Calculated properties

crystal	space group	case	functional	result
Cu2 La1 Zn4	I4/mmm	(101) surface plane, slab thickness = 12.1 Å	HSE06	calculated band-gap energy 0.00 eV
Pb3 S2 Se1	P2<sub>1</sub>/m	(100) surface plane, slab thickness = 14.6 Å	MGGAC	VBM depth below vacuum 5.02 eV
ordered Hf<sub>0.5</sub>Zr<sub>0.5</sub>In<sub>0.5</sub>Al<sub>0.5</sub>	P4mm	substitutional Fe impurity at the Al site (Fe<sub>Al</sub>), on 1 of 8 sublattice sites	r2SCAN+rVV10	N(E) within ~0.4 eV of E<sub>F</sub> 0.657 states/eV per atom; DOS spin polarization near E<sub>F</sub> 7.28 %; largest atomic spin magnetic moment 2.554 Bohr magnetons
Al1 Na1 Se2	I-42d	(110) surface plane, slab thickness = 11.7 Å	HSE06	calculated band-gap energy 3.58 eV